Relaxed structures from a DFT study of interstitial O near the interface of amorphous Al2O3 on amorphous InGa3Zn2O8

They can include metastable forms and reference structures, such as a clean host or a free molecule. Learned potentials proposed many of the starting structures, and made any amorphous part.

A periodic cell (Al52Ga30In10O159Zn20, charge +1, net moment 1 μB), relaxed in HSE06:
271
Lattice="11 0 0 0 11 0 0 0 25.3497" pbc="T T T"
O 7.857 9.369 0.19
Ga 8.326 3.98 0.262
O 0.27 9.918 0.273
In 2.515 3.906 0.412
Zn 7.513 0.301 0.642
O 5.566 7.2 0.583
Zn 3.569 0.697 0.688
Ga 5.524 5.256 0.928
Ga 3.454 7.361 0.939
Ga 9.574 9.097 0.916
O 3.673 5.485 1.081
O 8.957 5.538 1.086
O 1.528 7.742 1.141
O 5.806 3.209 1.175
In 0.001 6.217 1.247
O 8.983 2.897 1.595
O 0.333 1.008 1.75
O 2.972 2.318 1.678
Zn 10.932 2.893 1.688
O 3.274 10.118 1.728
Zn 1.428 9.702 1.897
O 8.988 10.55 2.119
O 6.296 0.371 2.17
O 0.76 4.496 2.333
O 9.891 7.814 2.313
Ga 6.062 2.114 2.597
O 5.994 5.551 2.741
Zn 8.309 6.423 2.748
O 3.955 7.821 2.712
O 7.252 8.027 3.015
Ga 10.281 0.383 3.154
Zn 8.714 3.659 3.314
Ga 5.63 7.324 3.32
Ga 3.857 9.893 3.437
In 7.306 10.027 3.45
Ga 2.844 2.034 3.467
O 0.388 9.858 3.613
O 4.671 2.563 3.838
O 0.953 6.744 3.845
O 7.291 2.449 3.93
Zn 4.803 4.604 3.893
Ga 10.718 8.097 3.96
O 2.878 0.365 4.131
Ga 1.279 4.837 4.077
Zn 2.809 7.146 4.233
O 10.011 1.877 4.269
O 8.695 5.261 4.285
O 5.438 9.738 4.347
O 1.776 2.977 4.578
O 3.122 5.237 4.638
O 8.673 10.684 4.921
O 2.98 8.913 4.975
O 5.188 7.215 5.135
Ga 8.323 1.524 5.208
Zn 1.638 10.341 5.159
Ga 5.506 2.469 5.541
O 5.926 4.276 5.597
O 10.037 8.024 5.627
O 0.543 4.729 5.82
Zn 10.707 2.942 5.893
Ga 4.626 8.836 5.932
O 6.657 1.149 6.08
In 7.82 5.009 6.199
Zn 4.805 5.866 6.403
O 8.76 2.871 6.492
In 2.45 3.857 6.519
Zn 10.785 6.373 6.617
O 4.074 2.447 6.717
In 9.166 9.582 6.706
O 0.694 10.267 6.785
O 4.561 10.426 6.948
O 7.138 9.184 7.219
Ga 6.329 10.813 7.342
O 0.976 2.498 7.467
O 9.206 5.74 7.466
O 6.319 6.007 7.644
O 1.339 7.086 7.554
O 3.639 5.083 7.722
O 4.231 8.034 7.734
Zn 1.461 0.616 7.91
Ga 0.93 8.777 7.936
O 8.925 0.275 8.054
Ga 4.468 1.91 8.42
In 8.07 2.213 8.479
O 10.144 8.864 8.502
Ga 3.891 9.766 8.618
O 6.151 1.158 8.664
Zn 2.899 6.673 8.733
In 6.184 7.828 8.741
O 3.206 0.699 8.88
Ga 5.462 4.828 8.932
O 7.135 3.984 9.063
O 2.124 9.468 9.127
Ga 0.391 2.755 9.246
Zn 8.795 5.123 9.222
O 9.665 3.237 9.55
O 4.487 3.291 9.623
O 5.486 9.683 9.604
O 0.316 0.87 9.688
O 1.568 4.059 9.831
Ga 9.655 10.964 9.775
Ga 9.474 7.927 9.919
O 4.841 6.281 9.956
O 7.76 7.331 9.962
O 10.005 6.251 10.433
Zn 6.31 0.246 10.527
O 8.244 1.03 10.511
Zn 2.264 0.092 10.552
O 2.102 6.92 10.663
Ga 3.065 3.407 10.768
O 9.753 9.489 10.986
In 0.706 5.441 11.211
O 2.238 1.879 11.354
In 9.066 2.621 11.662
Zn 7.851 6.31 11.706
O 3.102 9.807 11.673
Ga 4.441 6.322 11.769
Ga 2.245 8.253 11.948
O 3.57 4.636 12.038
O 5.442 0.85 12.114
O 10.915 3.57 12.11
O 8.133 4.447 12.155
O 6.085 6.856 12.417
Ga 0.892 1.854 12.593
O 10.245 1.073 12.774
Ga 9.854 9.105 12.812
O 3.51 7.365 13.015
O 8.481 7.854 12.984
O 0.63 8.361 12.997
Zn 4.415 10.249 13.063
O 0.67 5.683 13.304
Ga 6.155 1.842 13.42
O 3.077 0.767 13.601
Ga 6.736 8.116 13.601
O 1.868 0.26 13.686
O 8.012 2.12 13.652
O 5.949 3.642 13.721
Zn 4.069 4.121 13.789
Al 7.774 4.085 13.844
Al 0.117 4.144 13.921
O 6.277 9.903 13.868
O 1.325 2.848 14.023
Al 0.745 7.107 14.281
O 9.657 10.035 14.392
Ga 9.408 0.957 14.548
O 9.485 4.103 14.625
O 7.453 5.595 14.817
O 3.426 9.316 14.779
Al 3.759 7.557 14.918
O 4.174 5.707 15.076
O 5.501 1.341 15.152
O 5.777 7.566 15.16
O 2.088 6.851 15.338
O 10.327 7.268 15.283
Al 6.364 10.796 15.414
O 3.276 3.431 15.526
Al 2.211 10.367 15.458
Al 5.845 5.754 15.67
Al 8.796 6.436 15.7
O 10.507 1.934 15.84
Al 1.453 2.542 15.783
O 0.806 4.329 15.848
Al 9.942 8.978 15.837
O 8.003 0.319 15.899
Al 2.528 5.141 15.854
O 0.656 9.617 16.043
O 2.266 1.012 16.067
O 8.293 8.175 16.09
Al 4.778 2.683 16.171
Al 9.785 3.553 16.388
O 5.815 4.098 16.516
O 5.703 9.73 16.626
Al 6.64 8.169 16.749
O 8.117 2.846 16.962
O 8.997 5.175 16.961
O 4.014 7.659 17.071
O 6.691 6.34 17.224
Al 7.336 4.393 17.384
O 2.841 10.164 17.374
Al 8.001 1.171 17.467
O 2.597 5.259 17.606
Al 4.3 9.291 17.584
O 4.359 1.919 17.67
O 1.575 2.595 17.766
Al 1.079 9.59 17.787
Al 2.699 1.061 17.887
Al 2.828 6.912 18.134
O 10.372 3.486 18.193
O 10.254 9.114 18.194
Al 1.215 4.337 18.346
O 1.442 7.965 18.305
O 6.604 0.567 18.366
O 9.451 0.829 18.432
Al 10.988 1.82 18.516
O 6.884 8.488 18.502
O 0.978 0.216 18.558
O 0.172 5.754 18.585
Al 9.525 5.061 18.948
Al 7.297 6.779 18.958
Al 10.775 7.444 19.007
O 7.563 4.737 19.109
O 9.034 6.847 19.122
Al 5.208 1.502 19.203
O 4.645 9.341 19.37
Al 9.561 10.307 19.355
Al 6.474 9.966 19.533
O 3.407 0.879 19.617
O 3.522 6.764 19.744
O 1.922 4.266 20.075
O 6.014 6.383 20.12
O 0.546 1.913 20.226
O 6.053 2.8 20.181
O 8.087 10.22 20.242
Al 1.089 0.175 20.459
Al 6.207 4.613 20.533
Al 4.931 7.769 20.53
O 5.644 0.351 20.593
O 2.169 9.742 20.571
O 9.878 4.71 20.671
O 0.223 7.48 20.724
Al 3.852 10.469 20.689
Al 3.014 5.475 20.822
O 10.547 10.349 20.773
Al 1.373 3.032 21.239
O 6.303 8.795 21.183
O 4.431 4.544 21.354
Al 1.772 8.175 21.521
Al 6.666 1.666 21.553
Al 0.135 5.81 21.56
O 3.706 8.284 21.79
O 1.904 6.285 21.925
Al 7.673 9.648 21.872
O 8.341 2.369 21.953
O 7.256 4.866 22.022
Al 8.93 4.222 22.092
O 2.75 2.453 22.242
O 1.078 0.443 22.255
O 0.509 4.003 22.397
O 3.941 10.941 22.493
Al 4.211 3.36 22.65
Al 10.69 10.235 22.587
O 7.049 0.128 22.725
O 9.147 9.09 22.701
O 9.851 5.979 22.814
O 5.685 2.418 22.851
O 0.879 8.87 23.02
Al 2.532 0.846 23.05
O 5.078 6.439 23.238
Al 6.63 5.787 23.401
Al 4.269 7.936 23.415
Al 9.328 7.489 23.522
Al 5.418 10.846 23.5
Al 8.766 1.767 23.573
O 10.054 0.57 23.893
O 9.322 3.614 23.919
O 7.63 7.155 23.935
O 5.502 9.142 23.991
Al 0.095 3.996 24.071
O 4.102 3.486 24.408
O 2.96 8.056 24.578
O 2.139 0.576 24.701
Al 5.747 2.573 24.761
O 6.699 4.643 24.806
Al 1.12 8.428 24.764
O 5.162 0.846 24.921
O 7.563 1.936 24.861
O 0.96 5.184 25.002
O 10.335 7.734 24.96
Al 6.649 8.219 24.998
O 0.577 2.63 25.082
Al 0.445 0.775 25.251

A periodic cell (Al52Ga30In10O159Zn20), relaxed in HSE06:
271
Lattice="11 0 0 0 11 0 0 0 25.3497" pbc="T T T"
Ga 8.355 3.949 0.219
O 7.857 9.357 0.219
O 0.261 9.893 0.275
In 2.515 3.894 0.409
Zn 7.54 0.299 0.698
Zn 3.562 0.682 0.664
O 5.589 7.198 0.696
Ga 5.527 5.241 0.934
Ga 9.572 9.074 0.928
Ga 3.429 7.337 0.971
O 3.672 5.467 1.112
O 8.942 5.495 1.148
O 5.774 3.182 1.187
In 10.975 6.183 1.242
O 1.502 7.713 1.169
O 8.97 2.863 1.585
O 0.329 0.977 1.736
O 2.952 2.3 1.673
Zn 10.921 2.864 1.668
O 3.269 10.121 1.738
Zn 1.426 9.695 1.886
O 8.981 10.533 2.139
O 6.288 0.35 2.192
O 0.734 4.471 2.348
O 9.884 7.799 2.337
Ga 6.06 2.097 2.6
O 3.928 7.82 2.738
O 5.992 5.519 2.762
Zn 8.308 6.43 2.768
Ga 10.29 0.365 3.149
O 7.245 8.012 3.076
Zn 8.682 3.702 3.256
Ga 5.614 7.296 3.294
Ga 3.848 9.877 3.445
Ga 2.837 2.015 3.459
In 7.295 10.013 3.48
O 0.391 9.838 3.611
O 4.667 2.542 3.843
O 7.305 2.455 3.914
Zn 4.791 4.576 3.892
O 0.96 6.723 3.885
Ga 10.729 8.078 3.971
O 2.877 0.353 4.141
Ga 1.272 4.816 4.081
O 10.037 1.838 4.28
O 8.708 5.256 4.298
Zn 2.816 7.127 4.276
O 5.421 9.739 4.371
O 1.773 2.952 4.582
O 3.118 5.204 4.644
O 8.674 10.671 4.93
O 2.962 8.905 5.006
O 5.149 7.206 5.125
Ga 8.337 1.524 5.183
Zn 1.622 10.338 5.15
Ga 5.509 2.453 5.539
O 5.942 4.255 5.6
O 10.079 8.024 5.656
O 0.554 4.703 5.834
Zn 10.738 2.901 5.877
Ga 4.612 8.83 5.943
O 6.663 1.125 6.034
In 7.846 4.985 6.205
Zn 4.842 5.841 6.39
O 8.775 2.86 6.481
In 2.465 3.841 6.516
Zn 10.807 6.349 6.625
O 4.085 2.429 6.723
In 9.201 9.597 6.712
O 0.674 10.271 6.774
O 4.575 10.418 6.968
O 7.176 9.187 7.234
Ga 6.346 10.809 7.313
O 1 2.468 7.47
O 9.227 5.726 7.468
O 6.349 6.006 7.63
O 1.357 7.067 7.581
O 3.665 5.068 7.704
O 4.263 8.039 7.758
Zn 1.507 0.59 7.902
Ga 0.932 8.766 7.904
O 8.981 0.291 8.051
Ga 4.5 1.912 8.428
In 8.123 2.224 8.473
O 10.164 8.892 8.534
O 6.196 1.172 8.621
Zn 2.96 6.67 8.703
In 6.228 7.821 8.744
Ga 3.924 9.769 8.658
O 3.244 0.702 8.899
Ga 5.504 4.822 8.931
O 7.178 3.99 9.063
O 2.124 9.491 9.064
Ga 0.427 2.747 9.248
Zn 8.842 5.15 9.246
O 9.707 3.244 9.55
O 4.525 3.294 9.63
O 5.548 9.691 9.612
O 0.362 0.861 9.714
O 1.623 4.029 9.827
Ga 9.7 10.942 9.767
O 4.867 6.278 9.921
O 7.823 7.261 9.946
Ga 9.527 7.915 9.952
O 10.162 6.264 10.363
Zn 2.219 0.103 10.537
Zn 6.414 0.275 10.464
O 8.304 1.035 10.495
Ga 3.104 3.372 10.785
O 2.286 6.882 10.758
O 9.768 9.485 11.012
In 0.786 5.408 11.234
O 2.33 1.85 11.423
O 3.173 9.747 11.489
In 9.121 2.637 11.667
Zn 7.725 6.323 11.72
Ga 4.279 6.387 11.701
O 5.495 1.032 11.967
O 3.523 4.653 12.043
Ga 2.214 8.31 11.987
O 10.984 3.538 12.098
O 8.178 4.494 12.137
O 5.96 6.925 12.348
Ga 0.968 1.717 12.662
Zn 4.438 10.53 12.729
O 10.227 1.093 12.791
Ga 9.807 9.105 12.852
O 8.385 7.902 12.952
O 0.594 8.322 12.995
O 3.46 7.446 13.081
O 0.654 5.653 13.319
O 1.672 0.022 13.417
Ga 6.157 1.942 13.365
Ga 6.624 8.175 13.538
O 8.003 2.162 13.611
O 5.959 3.73 13.677
O 6.176 9.979 13.748
O 3.049 0.449 13.765
Zn 4.062 4.14 13.786
Al 7.809 4.121 13.828
Al 0.131 4.086 13.9
O 1.318 2.777 14.065
Al 0.697 7.073 14.302
O 9.652 10.039 14.426
Ga 9.414 0.974 14.55
O 9.501 4.063 14.606
O 7.468 5.629 14.793
Al 3.7 7.465 14.903
O 5.485 1.397 15.078
O 4.169 5.683 15.073
O 5.745 7.589 15.119
Al 2.065 10.52 15.127
O 3.327 9.239 15.161
O 2.049 6.784 15.336
O 10.296 7.296 15.309
Al 6.369 10.857 15.3
O 3.265 3.422 15.533
Al 5.853 5.771 15.645
Al 8.744 6.503 15.743
O 7.982 0.377 15.844
Al 1.443 2.507 15.833
O 10.49 1.921 15.872
O 0.794 4.293 15.873
Al 2.506 5.11 15.893
Al 9.954 9.012 15.928
O 0.686 9.664 16.003
O 2.191 0.947 16.134
O 8.259 8.233 16.091
Al 4.775 2.699 16.169
Al 9.807 3.575 16.389
O 5.823 4.117 16.498
O 5.719 9.793 16.517
Al 6.595 8.213 16.746
Al 4.06 9.331 16.787
O 9.003 5.191 16.94
O 8.117 2.871 16.957
O 4.073 7.615 17.044
O 6.716 6.37 17.183
Al 8.001 1.197 17.434
Al 7.343 4.418 17.377
O 2.605 5.286 17.635
O 4.351 1.93 17.658
Al 1.166 9.637 17.738
O 2.921 10.201 17.674
O 1.579 2.593 17.797
Al 2.712 1.032 17.934
O 10.241 9.128 18.087
O 10.359 3.484 18.204
Al 2.882 6.962 18.162
O 1.442 7.972 18.226
O 6.588 0.611 18.318
O 9.412 0.818 18.44
Al 1.231 4.339 18.377
Al 10.969 1.817 18.535
O 6.887 8.534 18.47
O 0.939 0.218 18.588
O 0.172 5.743 18.596
Al 7.302 6.835 18.938
Al 9.516 5.075 18.959
Al 10.806 7.452 18.954
O 7.567 4.788 19.094
O 9.048 6.88 19.085
Al 5.194 1.552 19.205
Al 9.526 10.265 19.324
Al 6.435 10.062 19.395
O 4.77 9.363 19.632
O 3.45 0.948 19.678
O 3.504 6.798 19.785
O 6.021 2.911 20.127
O 1.93 4.257 20.094
O 6.01 6.438 20.091
O 0.524 1.907 20.249
O 8.034 10.093 20.206
Al 1.044 0.157 20.47
Al 6.201 4.699 20.53
O 5.78 0.465 20.613
Al 4.962 7.84 20.619
O 2.158 9.749 20.597
O 9.845 4.713 20.679
O 0.251 7.502 20.672
Al 3.831 10.472 20.668
Al 2.998 5.499 20.839
O 10.497 10.335 20.764
Al 1.358 3.03 21.256
O 4.424 4.595 21.395
Al 6.639 1.816 21.473
Al 0.104 5.835 21.532
Al 1.788 8.155 21.529
O 6.316 8.612 21.561
O 1.856 6.26 21.938
O 3.656 8.209 21.873
Al 7.68 9.58 21.869
O 8.313 2.353 21.971
O 7.246 4.881 22.03
Al 8.935 4.222 22.147
O 1.065 0.412 22.265
O 2.739 2.449 22.26
O 0.466 3.983 22.399
O 3.977 10.935 22.472
Al 10.687 10.182 22.582
Al 4.194 3.377 22.658
O 9.161 9.061 22.705
O 7.172 0.105 22.827
O 5.684 2.442 22.838
O 9.842 6.042 22.765
Al 2.539 0.817 23.034
O 0.876 8.835 23.032
Al 6.632 5.779 23.435
O 5.065 6.408 23.413
Al 8.502 1.36 23.454
Al 9.309 7.484 23.543
Al 4.274 7.927 23.47
Al 5.442 10.819 23.503
O 10.002 0.474 23.866
O 9.3 3.778 23.941
O 7.636 7.123 24.021
Al 0.066 3.962 24.073
O 5.453 9.155 24.118
O 4.094 3.48 24.416
O 2.947 8.037 24.625
O 2.126 0.547 24.686
Al 5.747 2.579 24.764
O 6.684 4.602 24.826
Al 1.111 8.396 24.774
O 5.146 0.858 24.894
O 7.559 1.897 24.858
O 0.954 5.141 25.015
O 10.325 7.705 24.985
Al 6.636 8.203 25.046
O 0.538 2.587 25.07
Al 0.419 0.747 25.22

A periodic cell (Al52Ga30In10O159Zn20), relaxed in HSE06:
271
Lattice="11 0 0 0 11 0 0 0 25.3497" pbc="T T T"
Ga 8.349 3.948 0.215
O 7.853 9.357 0.203
O 0.258 9.896 0.272
In 2.508 3.896 0.406
O 5.574 7.204 0.641
Zn 7.528 0.292 0.694
Zn 3.551 0.681 0.671
Ga 5.523 5.246 0.929
Ga 9.569 9.077 0.917
Ga 3.446 7.348 0.955
O 3.671 5.473 1.088
O 8.944 5.504 1.112
O 1.514 7.717 1.148
O 5.776 3.183 1.185
In 10.98 6.191 1.233
O 8.964 2.868 1.582
O 0.321 0.982 1.737
O 2.954 2.303 1.669
Zn 10.915 2.868 1.667
O 3.271 10.108 1.728
Zn 1.425 9.694 1.882
O 8.976 10.535 2.128
O 6.283 0.349 2.191
O 0.739 4.474 2.328
O 9.881 7.799 2.318
Ga 6.053 2.096 2.599
O 5.989 5.534 2.749
Zn 8.302 6.421 2.741
O 3.94 7.816 2.729
Ga 10.279 0.369 3.147
O 7.247 8.012 3.052
Zn 8.687 3.679 3.268
Ga 5.619 7.305 3.317
Ga 3.854 9.875 3.436
Ga 2.839 2.023 3.458
In 7.3 10.011 3.473
O 0.385 9.841 3.596
O 4.666 2.55 3.84
O 0.96 6.735 3.848
O 7.291 2.447 3.92
Zn 4.796 4.585 3.89
Ga 10.72 8.08 3.955
O 2.881 0.355 4.123
Ga 1.272 4.826 4.06
O 10.02 1.854 4.267
O 8.701 5.256 4.274
Zn 2.812 7.135 4.266
O 5.428 9.727 4.358
O 1.768 2.963 4.569
O 3.115 5.215 4.624
O 8.677 10.677 4.919
O 2.973 8.909 4.997
O 5.163 7.206 5.138
Zn 1.625 10.335 5.126
Ga 8.329 1.522 5.192
Ga 5.518 2.459 5.535
O 5.941 4.267 5.589
O 10.063 8.029 5.632
O 0.542 4.727 5.801
Zn 10.723 2.933 5.868
Ga 4.625 8.838 5.945
O 6.666 1.133 6.062
In 7.841 5.003 6.184
Zn 4.837 5.845 6.408
O 8.766 2.875 6.47
In 2.458 3.871 6.499
Zn 10.802 6.365 6.611
O 4.083 2.457 6.704
In 9.185 9.596 6.707
O 0.656 10.287 6.736
O 4.58 10.431 6.954
O 7.162 9.186 7.224
O 0.994 2.516 7.445
O 9.219 5.744 7.443
Ga 6.345 10.816 7.358
O 1.365 7.082 7.541
O 6.348 6 7.639
O 3.634 5.094 7.7
Zn 1.489 0.633 7.821
O 4.268 8.05 7.756
Ga 0.922 8.778 7.865
O 8.942 0.291 8.059
Ga 4.482 1.941 8.412
In 8.11 2.247 8.46
O 10.16 8.87 8.488
O 6.176 1.201 8.642
Ga 3.914 9.791 8.64
Zn 2.95 6.695 8.698
In 6.223 7.832 8.75
O 3.211 0.73 8.841
Ga 5.535 4.842 8.967
O 2.118 9.494 9.019
O 7.197 4.009 9.113
Ga 0.431 2.774 9.238
Zn 8.836 5.202 9.233
O 9.711 3.279 9.488
O 0.363 0.889 9.636
O 4.54 3.321 9.617
O 5.552 9.731 9.579
Ga 9.685 10.987 9.774
O 1.652 4.003 9.859
O 4.891 6.309 9.931
O 7.826 7.247 9.932
Ga 9.519 7.94 9.936
O 10.182 6.298 10.343
Zn 2.133 0.117 10.435
Zn 6.364 0.317 10.502
O 8.29 1.101 10.495
Ga 3.145 3.388 10.807
O 2.308 6.899 10.763
O 9.706 9.508 10.968
In 0.789 5.423 11.228
O 3.12 9.8 11.433
O 2.55 1.803 11.472
In 9.094 2.744 11.595
Ga 4.298 6.438 11.71
Zn 7.75 6.393 11.758
O 5.446 1 12.046
O 10.895 3.626 12.029
O 3.563 4.692 12.039
Ga 2.224 8.341 11.983
O 8.133 4.54 12.16
O 5.975 6.978 12.373
O 0.056 0.268 12.535
Ga 9.888 9.237 12.845
Zn 4.285 10.573 12.829
O 9.931 1.087 12.879
Ga 1.587 1.297 12.934
O 8.413 8.007 12.957
O 0.609 8.31 12.995
O 3.48 7.508 13.1
O 0.763 5.583 13.342
Ga 6.161 1.922 13.415
Ga 6.647 8.23 13.564
O 7.988 2.191 13.669
O 5.962 3.715 13.705
O 2.558 10.99 13.719
Al 0.1 4 13.78
Al 7.806 4.112 13.848
Zn 4.114 4.21 13.778
O 6.106 9.997 13.812
O 1.194 2.626 14.052
Al 0.732 7.034 14.281
O 9.647 10.04 14.509
O 9.519 4.059 14.607
Ga 9.316 0.957 14.707
O 7.482 5.611 14.826
Al 3.748 7.481 14.935
O 5.425 1.388 15.111
O 4.193 5.702 15.089
O 5.802 7.59 15.164
O 10.331 7.255 15.29
O 3.489 9.213 15.316
Al 2.198 10.42 15.338
O 2.076 6.801 15.352
Al 6.291 10.843 15.368
O 3.248 3.428 15.472
Al 5.871 5.783 15.682
Al 8.787 6.468 15.741
Al 1.405 2.496 15.843
O 7.907 0.384 15.903
O 0.797 4.252 15.877
Al 2.491 5.102 15.876
Al 9.994 8.96 15.923
O 10.472 1.897 15.95
O 0.723 9.618 16.037
O 2.247 0.983 16.119
O 8.322 8.188 16.145
Al 4.744 2.718 16.178
Al 9.822 3.582 16.394
O 5.812 4.118 16.52
O 5.769 9.761 16.625
Al 6.667 8.193 16.793
O 8.115 2.868 16.98
O 9.02 5.179 16.962
Al 4.144 9.258 17.015
O 4.118 7.537 17.145
O 6.739 6.346 17.226
Al 7.344 4.414 17.391
Al 7.958 1.203 17.498
O 2.598 5.237 17.626
O 2.874 10.21 17.616
O 4.338 1.95 17.677
O 1.568 2.573 17.808
Al 1.145 9.602 17.792
Al 2.704 1.045 17.939
O 10.263 9.103 18.128
O 10.363 3.48 18.222
Al 2.868 6.895 18.178
O 1.458 7.942 18.266
O 6.566 0.598 18.382
O 9.405 0.813 18.443
Al 1.224 4.313 18.383
Al 10.954 1.804 18.528
O 6.924 8.496 18.532
O 0.922 0.207 18.59
O 0.183 5.728 18.61
Al 9.528 5.051 18.977
Al 7.315 6.795 18.98
Al 10.807 7.428 18.987
O 7.568 4.76 19.119
O 9.059 6.847 19.131
Al 5.18 1.52 19.215
Al 9.541 10.271 19.329
O 4.689 9.341 19.498
Al 6.426 9.98 19.506
O 3.423 0.925 19.674
O 3.498 6.751 19.799
O 1.928 4.243 20.105
O 6.006 6.409 20.122
O 0.512 1.898 20.248
O 6.02 2.863 20.152
O 8.063 10.18 20.224
Al 1.048 0.155 20.47
Al 6.195 4.658 20.54
Al 4.924 7.817 20.539
O 5.706 0.41 20.643
O 2.147 9.737 20.588
O 9.856 4.686 20.698
O 0.254 7.472 20.702
Al 3.832 10.447 20.663
O 10.513 10.314 20.769
Al 3 5.467 20.869
Al 1.355 3.01 21.258
O 6.309 8.748 21.328
O 4.426 4.554 21.401
Al 6.634 1.754 21.485
Al 1.785 8.149 21.529
Al 0.121 5.804 21.562
O 3.675 8.239 21.833
Al 7.695 9.612 21.858
O 8.307 2.34 21.96
O 7.243 4.855 22.035
O 1.878 6.258 21.965
Al 8.921 4.186 22.138
O 1.055 0.413 22.266
O 2.736 2.427 22.259
O 0.493 3.982 22.408
O 3.95 10.916 22.483
Al 10.687 10.182 22.581
Al 4.194 3.338 22.66
O 9.152 9.055 22.7
O 7.168 0.125 22.811
O 5.675 2.393 22.849
O 9.854 6.016 22.792
Al 2.526 0.805 23.04
O 0.878 8.838 23.029
O 5.074 6.427 23.337
Al 6.627 5.77 23.423
Al 4.271 7.934 23.438
Al 8.518 1.394 23.465
Al 9.317 7.474 23.536
Al 5.431 10.839 23.489
O 9.998 0.475 23.87
O 9.295 3.726 23.929
O 7.63 7.129 23.978
O 5.493 9.149 24.029
Al 0.06 3.962 24.073
O 4.094 3.466 24.415
O 2.959 8.055 24.605
O 2.118 0.545 24.693
Al 5.738 2.562 24.774
O 6.68 4.611 24.821
Al 1.116 8.404 24.768
O 5.144 0.837 24.909
O 7.549 1.896 24.863
O 0.95 5.144 25.007
O 10.326 7.713 24.976
Al 6.639 8.206 25.014
O 0.537 2.589 25.07
Al 0.413 0.75 25.225
